{"formula": "Mo self-adatom at a close-packed step on Mo(110)", "xc": "r2SCAN+rVV10", "remark": "this method missed its lab check on barriers; the slab's magnetism may be an artefact", "hopping barrier on the upper terrace [eV]": 0.629, "hopping barrier along the step's foot [eV]": 0.656, "barrier for descending the step by a hop, from its upper edge [eV]": 1.595, "Ehrlich-Schwoebel barrier by a hop (descent saddle less terrace saddle) [eV]": 1.417, "barrier for descending the step by exchange, from its upper edge [eV]": 0.716, "Ehrlich-Schwoebel barrier by exchange (descent saddle less terrace saddle) [eV]": 0.538}
{"formula": "InGaZnO4 in the amorphous phase", "case": "O atom (bonded to 2 In and 1 Ga at 1.83 to 2.07 Å), defect-free, quenched sample 3", "xc": "LAK on r2SCAN geometries", "remark": "such values missed their lab check; a learned potential made the glass", "quadrupole coupling C_Q of ¹⁷O [MHz]": 4.78}
{"formula": "the gas-phase dissociative ionization e⁻ + ZnEtCl → ZnEt⁺ + Cl + 2 e⁻", "xc": "ωB97M-V//ωB97X-D3(BJ)", "remark": "not checked against measurements", "thermochemical threshold energy at 0 K [eV]": 11.64}
{"formula": "Br_Se defect in a free-standing 1T-PtSe2 monolayer", "xc": "rev-vdW-DF2", "remark": "a lower bound, as the guest's own compounds aren't counted; not checked against measurements", "formation energy when neutral (Pt-rich, with Br from solid Br) [eV]": 0.34, "formation energy when neutral (Se-rich, with Br from solid Br) [eV]": 0.78}
{"formula": "polar orthorhombic (Pca21) ZrO2 with Al on 3.12% of the cation sites, Y on 3.12% of the cation sites and compensating vacancies on 1.56% of the O sites", "case": "stress-free, one quasi-random Zr30AlYO63 cell, uniform polarization reversal through the tetragonal structure", "xc": "r²SCAN", "remark": "not checked against measurements", "switching barrier [meV per formula unit]": 26.4, "energy of the reversed state relative to the start, with the dopants left in place [meV per formula unit]": 11.2, "spontaneous polarization (half the charge switched along c) [μC/cm²]": 41.7}
{"formula": "gaseous CuI", "case": "name: copper monoiodide", "xc": "CCSD(T)//ωB97X-D3(BJ)", "remark": "not checked against measurements; probably a little low, as the bonds to iodine come out too short", "vertical electron affinity [eV]": 1.34, "anion vertical detachment energy [eV]": 1.50}
{"formula": "O vacancy near the monoclinic-HfO2(001)/amorphous-SiO2 interface", "case": "2.0 Å into the amorphous SiO2 from interface 1, at a site bonded to 2 Si", "xc": "HSE", "remark": "one site in one model; a nearby site is lower; a lower state of another sort isn't counted; this method missed its lab check; includes rebonding", "mass-weighted displacement ΔQ between the charge states (+2/0) [amu^½ Å]": 19.1}
{"formula": "a-InGaZnO (In:Ga:Zn = 1:3:2)", "case": "O atom (of a hydroxyl; neighbours Ga at 1.97 Å (which has 4 O), Zn at 2.00 Å (4 O), Zn at 2.08 Å (4 O); H at 1.013 Å; 1.01 Å from the defect) at interstitial H (charge +1; as a hydroxyl; nearest metals Ga at 2.5 Å, Zn at 2.6 Å, Zn at 2.6 Å, Zn at 2.7 Å and Zn at 2.7 Å), 1 eV broadening, energy scale calibrated to ZnO's measured peak", "xc": "r2SCAN with a full core hole", "remark": "such values missed their lab check; a learned potential made the glass", "onset of the O K-edge absorption (where the cross-section reaches 0.25 Mb) [eV]": 533.97, "centroid of the O K-edge absorption (over 528 to 548 eV) [eV]": 539.78, "peak energy of the O K-edge absorption (1st of 2 peaks) [eV]": 536.1, "peak energy of the O K-edge absorption (2nd of 2 peaks) [eV]": 539.2}
{"formula": "otherwise H-covered 4H-SiC(000-1)", "case": "reaction BH3(g) → BH2* + H* (dissociative adsorption) at two neighbouring top atoms (bare C and bare C), 0.98 nm² cell", "xc": "r2SCAN+rVV10", "remark": "this method missed its lab check on barriers; a spin crossing wasn't calculated; no saddle was found; the barrier from the intact adsorbed state is unknown", "activation barrier (from the start of the path) [eV]": 0.00}
{"formula": "a-SiO2 with 4.1 surface OH sites per nm²", "case": "etch step (*O)SiF3 + SF4(g) → *OSF3 + SiF4(g) (SF4 breaking the last Si-O back bond; once the site has reacted with 2 HF), at the Si that starts bonded to F at 1.56, F at 1.57, F at 1.57 and O at 1.60 Å, whose 1.60 Å bond breaks, 1.45 nm² cell", "xc": "rev-vdW-DF2//r2SCAN+rVV10", "remark": "r2SCAN+rVV10 missed its lab check on barriers; a better way to the gas may need less; one patch of a glass that a learned potential made; one site of one small amorphous model; the surface is metastable, as it has a lower form", "overall barrier (largest rise from any state to a later one, desorption included) [eV]": 0.66}
{"formula": "interstitial H near the interface of HfO2/SiO2 on Si(110)", "case": "5.2 Å into the amorphous HfO2 from interface 3, the second interface of SiO2 with HfO2, bonded to 1 O at charge +1, bonded to 2 Hf at charge -1, Fermi level at the VBM of Si, against H2 molecules", "xc": "r²SCAN", "remark": "one site in one model; not checked against measurements", "formation energy (charge +1) [eV]": -0.16}
{"formula": "W/o-Hf0.5Zr0.5O2/W stack in short circuit ((001)-oriented Pca2_1 film, (110)-oriented metal)", "case": "8 cation planes thick, ordered alloy, bcc W strained to fit the film, abrupt single-domain model, polarization counted from cubic fluorite, with Nb in place of all the outermost cations and 1/2 O added for each outermost cation at its top interface, polarized away from the top interface, at the interface that the polarization points toward", "xc": "r2SCAN+rVV10", "remark": "not checked against measurements", "areal density of contacts from the film's Hf to the electrode's W [per nm²]": 15.1, "shortest length of contacts from the film's Hf to the electrode's W [Å]": 2.84, "mean length of contacts from the film's Hf to the electrode's W [Å]": 3.30}
{"formula": "solid Ti(C13H21)(Me)3 (C13H21 has SMILES CC(C)(C)c1cc[c-](C(C)(C)C)c1)", "case": "molecular crystal, space group P21/c, 4 formula units per primitive cell, hypothetical packing copied from the Hf analogue", "xc": "rev-vdW-DF2", "remark": "this method missed its lab check on differences between like compounds; this functional's sublimation energies depend on the pseudopotentials", "static sublimation energy (no vibrations) [kJ/mol]": 99.0, "sublimation enthalpy at 298 K (estimated as the static energy minus 2RT) [kJ/mol]": 94.0, "energy to separate the crystal into unrelaxed molecules [kJ/mol]": 102.6, "energy change of a free molecule on relaxing from its shape in the crystal [kJ/mol]": -3.6}
{"formula": "pristine Ru(0001)", "case": "C atom (bonded to 3 H and C; one of 2 alike) of intact adsorbed acetone, coverage 0.99 per nm²", "xc": "r2SCAN on r2SCAN+rVV10 geometries", "Bader charge of C (ground state) [e]": 0.03, "Bader charge of C (with the core hole, counting its charge) [e]": -1.12, "adsorbate's gain of Bader electrons with the core hole (which overstates the charge transfer)": 0.54}
{"formula": "pristine monoclinic ZrO2(-111)", "case": "surface Zr atom (bonded to 6 O, and to F of the adsorbate; 1.4 Å below the adsorbate-free surface's top heavy atom) beside intact adsorbed hexafluoroacetylacetone (enol), coverage 0.75 per nm²", "xc": "PBEsol ΔSCF on r2SCAN+rVV10 geometries", "remark": "its lab check passed, but had no case like this; at best metastable, as a reacted form is lower; less sure for a transition metal in a compound", "core-level Zr 3d5/2 binding-energy shift (relative to the substrate's own line) [eV]": 0.15}
{"formula": "cleavage of iodine from surface-bound SiHI2, with SiHI and I both staying adsorbed, on CoSi2(111) terminated by silicon", "xc": "rev-vdW-DF2", "remark": "not checked against measurements", "reaction energy (each species adsorbed separately) [eV]": -0.44}
{"formula": "CoSi", "sg": "P213, #198", "case": "vanadium substitutional on cobalt", "xc": "r²SCAN", "remark": "not checked against measurements; it's magnetic in only some functionals", "formation energy relative to that of V's most stable site (extreme Co-rich limit, where a native defect costs no energy) [eV]": 2.07, "formation energy relative to that of V's most stable site (extreme Si-rich limit, where a native defect costs no energy) [eV]": 0.00, "formation energy relative to that of V's most stable site (chemical potentials midway between their two extremes) [eV]": 0.39}
{"formula": "AlH3(N(CH3)3) adsorbed on Al-terminated θ-CuAl2(001) precovered with 2.2 dmap per nm²", "case": "1.83 nm² cell, dmap: 1-dimethylamino-2-propoxide", "xc": "r2SCAN+rVV10//rev-vdW-DF2", "remark": "the same calculation in rev-vdW-DF2 missed its lab check on clean surfaces; the surface itself rearranges; the clean surface's cell may differ in width", "change in adsorption energy from the clean surface (positive if weaker) [eV]": 0.75}
{"formula": "Si(100)-(2×1) with one OH and one H on each dimer, all OH on the same side of the dimer row", "case": "etch step (*Si)2(*SiH)Si(OH) + H2O(g) → (*Si)(*SiH)Si(OH)2 + *SiH (H2O breaking the Si-Si back bond), 1.18 nm² cell", "xc": "HSE06-D3(BJ)//r2SCAN+rVV10", "remark": "not checked against measurements", "adsorption energy before reaction (negative if bound) [eV]": -0.66, "reaction energy (from the separated reactants to the product) [eV]": -0.40}
{"formula": "W(110) whose terrace holds 3.5 Cl atoms per nm²", "case": "etch step *WCl + *Cl → WCl2(g) (the W is an adatom, and takes Cl from the terrace), 1.13 nm² cell", "xc": "r2SCAN+rVV10", "remark": "not checked against measurements; the open-shell product is less sure", "overall barrier (largest rise from any state to a later one, desorption included) [eV]": 6.99}
{"formula": "Pt", "sg": "Fm-3m, #225", "case": "Cr on Pt's site at the intrinsic stacking fault on (111)", "xc": "r²SCAN", "Bader charge of Cr (on the site nearest the fault plane) [e]": 1.20, "distance from Cr to its nearest atom (on the site nearest the fault plane) [Å]": 2.748, "Bader charge of Cr (far from the fault) [e]": 1.22, "distance from Cr to its nearest atom (far from the fault) [Å]": 2.745, "relaxation volume (far from the fault) [Å³]": -1.8}
{"formula": "cleavage of the Co(CO)3–NO bond in gas-phase Co(CO)3(NO)", "xc": "r2SCAN-D4//ωB97X-D3(BJ)", "remark": "not checked against measurements", "bond dissociation energy at 0 K [eV]": 2.62}
{"formula": "the gas-phase protolysis Ir(CH2CHCH2)(CO)3 + HCOOH → Ir(HCOO)(CO)3 + CH3CHCH2", "xc": "ωB97M-V//ωB97X-D3(BJ)", "Eckart tunneling factor at the highest transition state (100 °C)": 2.5, "Eckart tunneling factor at the highest transition state (200 °C)": 1.7, "Eckart tunneling factor at the highest transition state (300 °C)": 1.4, "Eckart tunneling factor at the highest transition state (400 °C)": 1.3}
{"formula": "amorphous In-Ga-Zn oxide (In:Ga:Zn = 2:1:3)", "case": "O atom (neighbours Zn at 1.94 Å (which has 4 O), In at 2.15 Å (5 O), Zn at 2.16 Å (5 O), In at 2.24 Å (5 O); 3.34 Å from the defect) at an O vacancy holding one H (charge +1; as H on metal; the missing O was bonded to 1 In and 2 Zn; nearest metals Zn at 2.0 Å, Zn at 2.2 Å, In at 2.5 Å, Zn at 3.0 Å and In at 3.1 Å)", "xc": "r2SCAN ΔSCF", "remark": "not checked against measurements; a learned potential made the glass; without the cell's charged background, about 0.2 eV higher per unit of positive charge", "core-level O 1s binding-energy shift (relative to its element's mean in the defect-free film) [eV]": -0.32}